Calculated properties

When NbTa<sub>3</sub>Si<sub>4</sub> (space group Pmmm) is calculated with PBEsol, the electronic density of states near the Fermi level (within about 0.2 eV) is 0.422 states/eV per atom.
We ran vdW-DF on Ru<sub>2</sub>Ni (space group P4/nmm) (+2% biaxial strain in the (100) plane) and found that its electronic density of states near the Fermi level (within about 0.2 eV) is 1.342 states/eV per atom.
We ran PBEsol on Pd<sub>3</sub>Ni<sub>3</sub>GeSi<sub>2</sub> (space group P-6) (+1.5% biaxial strain in the (0001) plane) and found that its electronic density of states near the Fermi level (within about 0.2 eV) is 0.265 states/eV per atom.
We ran SCAN on RuIrSi<sub>4</sub> (space group R-3m) (on the lattice of RuCoSi4) and found that its electronic density of states near the Fermi level (within about 0.2 eV) is 0.351 states/eV per atom.
We ran PBEsol on Laves phase CsBi<sub>2</sub> (space group Fd-3m) (remark: doubtful: the k-mesh, or the interpolation on it, may be too coarse) and found that its electronic density of states near the Fermi level (within about 0.2 eV) is 0.731 states/eV per atom.
We ran PBE on Ta<sub>3</sub>NbC<sub>4</sub> (space group P-6m2) (remark: doubtful) and found that its electronic density of states near the Fermi level (within about 0.2 eV) is 0.454 states/eV per atom.
We ran LDA (VWN) on TaNbCN (space group R3m) and found that its electronic density of states near the Fermi level (within about 0.2 eV) is 0.299 states/eV per atom and its ⟨v<sub>F</sub>⟩ is 7.804 10⁵ m/s.
We ran PBEsol on MnFe<sub>4</sub> (space group R-3m) (remark: doubtful) and found that its electronic density of states near the Fermi level (within about 0.2 eV) is 1.588 states/eV per atom.
We ran PBEsol on Re<sub>2</sub>SeTe<sub>3</sub> (space group P3m1) and found that its electronic density of states near the Fermi level (within about 0.2 eV) is 0.957 states/eV per atom, its degree of spin polarisation around E<sub>F</sub> is 19.36 % and its highest spin magnetic moment among all atomic sites is 0.337 μ_B.
When Hf2Au (space group I4/mmm) (-1.5% biaxial strain in the (001) plane) is calculated with SCAN, the electronic density of states near the Fermi level (within about 0.2 eV) is 0.309 states/eV per atom and the ⟨v<sub>F</sub>⟩ is 5.776 10⁵ m/s.
When RuPdNiSi<sub>6</sub> (space group P3m1) is calculated with r²SCAN+rVV10, the electronic density of states near the Fermi level (within about 0.2 eV) is 0.231 states/eV per atom.
When MnO (space group P4<sub>2</sub>/mmc) is calculated with LDA (remark: not the ground state), the electronic density of states near the Fermi level (within about 0.2 eV) is 0.850 states/eV per atom, the ⟨v<sub>F</sub>⟩ is 1.915 10⁵ m/s, the degree of spin polarisation around E<sub>F</sub> is -59.90 % and the highest spin magnetic moment among all atomic sites is 2.726 μ_B. As measured, MnO (Fm-3m) has an ordered moment of 5 μB (for Mn, neutron diffraction).